Simulation summary

DFT-PBE gives tetragonal Al2Ru2PrB (space group #123) a formation enthalpy of -0.61 eV/atom.
r2SCAN+U, with Eu²⁺ and U = 5 eV gives orthorhombic Eu2SiO4 (space group #70) a band gap calculated using r²SCAN+U with explicit 4f electrons of 1.89 eV.
DFT-PBEsol gives NdSbTe (space group P4/nmm) an electron-phonon-coupling-weighted log-average phonon energy of 11.1 meV and a product λ⟨ω²⟩ of EPC constant and mean square phonon frequency of 40 meV².
r2SCAN+rVV10 predicts that cubic BiCs3 (space group #225) has a bulk modulus of 12 GPa.
r2SCAN+rVV10 predicts that NaGdS2 (space group R-3m) has a crystallographic density D_x of 4.45 g cm⁻³, a formation energy ΔE_cp relative to the most competing phases of -118 meV atom⁻¹ and a cohesive energy (E_coh) of 5.00 eV/atom.
DFT (r2SCAN) predicts that orthorhombic OsNiB (space group #62) has a net spin moment of 0.00 μB per atom.
DFT (r2SCAN) predicts that cubic YH3 (space group #221) has a net spin moment of 0.00 μB per atom.
DFT-PBE predicts that KLiPtSe3 (space group C2/m) has a V/N of 27.3 Å^3/atom.
DFT (r2SCAN) predicts that EuTa2O6 (space group P-31m) has a crystallographic density D_x of 7.96 g cm⁻³ and a cohesive energy (E_coh) of 7.14 eV/atom.
DFT-PBE gives monoclinic TiLuO3Cl (space group #12) a net spin moment of 0.00 μB per atom.
DFT (r2SCAN) gives orthorhombic Ta3CP (space group #63) a V/N of 13.9 Å^3/atom.
DFT (r2SCAN) predicts that BaIr (space group Pnma) has a net spin moment of 0.00 μB per atom.
r2SCAN+rVV10 predicts that rhombohedral Bi2Li11I5 (space group #160) has a net spin moment of 0.00 μB per atom.
r2SCAN+U predicts that tetragonal Ni2LiF5 (space group #141) has a maximum on-site magnetic moment of 1.74 μB, a μ_0M_s of 0.00 T and an energy by which FM order is favored over the best competing order of -4 meV per magnetic atom.
DFT (r2SCAN) gives monoclinic Hg13Mn2Li2O3 (space group #10) a net spin moment of 0.00 μB per atom.
DFT-PBE predicts that CaAl2Si2-type Mg2BaAs2 (space group #164) has a V/N of 27.4 Å^3/atom.